Task: estimate the HSE06 result for MgHg2ZnTe4 in R3m.
Answer: calculated E_g (direct) 0.739 eV

Task: estimate the rVV10 result for LaFBr2 in P6_3/mmc.
Answer: volume 27.0 Å^3/atom